DFT results

Compound  Symmetry  Theory  Bulk modulus B [GPa]
GdZr3N4  Pm-3m  r²SCAN  233
AgV2F7  P-1  r²SCAN  62
RuSiAsP  Pmc21  GGA-PBEsol  153
LiTi2Ta6Nb10C15S6  C2/m  r²SCAN  121